Simulation summary

t-PbZr0.5Ti0.5O3(001) (space group P4mm) between TiN(001) electrodes in short circuit, 17 cation planes thick, ending in PbO, ordered alloy, rock-salt TiN strained to fit the film, abrupt single-domain model, at the interface that the polarization points toward by r2SCAN+rVV10 (remark: not checked against measurements; the electrode is strained by up to 5.5%) → area-normalised count of contacts from film lead to electrode titanium 6.3 per nm², shortest contact distance between film Pb and electrode Ti atoms 2.90 Å, average Pb(film)–Ti(electrode) contact distance 2.90 Å